Computed values

Al3GaP2Sb2 (Cm), germanium incorporated on the phosphorus sublattice (next to 2 Al and 2 Ga), substituted fraction x = 1/12 by MACE-MPA-0 (machine-learned potential) → substitution energy E_sub 1.23 eV
GaCuHf4C2 (P-6m2), zinc incorporated on the copper sublattice, substituted fraction x = 1/4 by r2SCAN meta-GGA → substitution energy E_sub -0.43 eV
Fe3TiC (Pm-3m), hafnium incorporated on the titanium sublattice, substituted fraction x = 1/8 by r2SCAN meta-GGA → substitution energy E_sub -0.03 eV
GaIn5Sb6 (Cm), tellurium incorporated on the antimony sublattice (site 4 of 6), substituted fraction x = 1/18 by DFT (PBEsol) (remark: doubtful) → substitution energy E_sub -0.24 eV